Au2GaMg [Fm-3m] | LDA | DOS near E_F (about ±0.2 eV): 0.282 states/eV per atom | mean magnitude of the group velocity on the Fermi surface: 10.96 10⁵ m/s | G_VRH: 12.19 GPa | E_VRH: 35.31 GPa | elastic modulus C11: 115.2 GPa | elastic modulus C12: 114.2 GPa
PdZn8 [I4/mmm] | LDA | DOS near E_F (about ±0.2 eV): 0.271 states/eV per atom